DFT results

compound  symmetry  system  theory  remark  result
monoclinic CoInNi<sub>4</sub>  Pm  -  MACE-MPA-0 (machine-learned potential)  -  enthalpy of formation 0.11 eV atom⁻¹
trigonal Mg<sub>3</sub>Pd<sub>4</sub>Ga<sub>2</sub>  P-3m1  +1.2% biaxial strain in the (0001) plane  HSE12  -  calculated energy band gap 0.00 eV
CoPt2Zn  P4mm  -  MACE-MPA-0 (machine-learned potential)  -  C<sub>44</sub> 95.15 GPa; ν<sub>VRH</sub> 0.340; polycrystalline longitudinal elastic wave velocity v<sub>l</sub> 4.301 km s⁻¹; v<sub>t</sub> (polycrystal) 2.119 km s⁻¹; Debye characteristic temperature from elastic data 293.5 K
rhombohedral Pb<sub>3</sub>Cd<sub>2</sub>Se<sub>5</sub>  R-3m  +2% uniaxial strain along [11-20]  DFT-PBEsol  -  strain-induced change in total energy 1.779 meV/atom; longitudinal stress in uniaxial tension (+) or compression (−) 1.148 GPa
trigonal PbMn<sub>2</sub>F<sub>6</sub>  P-31m  -  LMBJ  -  maximum atom-resolved spin moment 4.680 μ_B
tetragonal Ti<sub>4</sub>WN<sub>5</sub>  I4/mmm  -  DFT-PBEsol  -  calculated energy band gap 0.00 eV
trigonal Pd<sub>3</sub>V<sub>2</sub>S<sub>8</sub>  P-3m1  -  r2SCAN+D3(BJ)  -  cell volume per atom 22.1 Å3/atom
trigonal Fe<sub>5</sub>Pb  P-3m1  spins ferromagnetic  DFT-PBEsol  -  DOS within ~0.2 eV of E<sub>F</sub> 0.670 states/eV per atom; degree of spin polarisation around E<sub>F</sub> -22.62 %; maximum atom-resolved spin moment 2.444 μ_B
monoclinic Zr<sub>2</sub>Ta<sub>2</sub>NbRu  C2/m  -  DFT-PBEsol  -  reflectance at 589 nm 66.18 %; refractive index at 589 nm 3.806; k at 589 nm 4.681; refractive index at 193 nm 1.230; k at 193 nm 2.728
monoclinic Te<sub>3</sub>Se<sub>4</sub>  C2/m  at 3 GPa  vdW-DF3-opt2  -  cell volume per atom 27.1 Å3/atom
tetragonal Zr<sub>2</sub>TaCu<sub>3</sub>  P4/mmm  -  EAM (force field)  without LO-TO splitting  ω<sub>max</sub>(Γ) 219 cm^-1
orthorhombic CoCu<sub>4</sub>Al<sub>7</sub>  Cmm2  at 8 GPa  DFT-r2SCAN  -  cell volume per atom 13.0 Å3/atom